DFT results

CdMgAlGa3O8 in No. 160 / r²SCAN+D3(BJ) (remark: doubtful: it includes the strain energy of another functional's geometry) / ΔHf -2.35 eV per atom
CuP2 in No. 14 / PBE+D3(BJ) (remark: doubtful: it includes the strain energy of another functional's geometry) / ΔHf -0.12 eV per atom [experiment: formation enthalpy -29 kcal/mol (298 K)]